rev-vdW-DF2 gives Rh(CH3C(O)CHC(CH2)O)(C2H4)2 adsorbed on the Rh(111) surface a minimum Rh(ads)-Rh(surf) bond distance of 2.58 Å, a d_min(C–Rh), adsorbate C to surface Rh of 2.12 Å, a d_min(H–Rh), adsorbate H to surface Rh of 2.00 Å, a d_min(O–Rh), adsorbate O to surface Rh of 2.12 Å, a length of the longest Rh-C bond within the adsorbed species of 2.17 Å and a maximum C-C bond length within the adsorbate of 1.51 Å.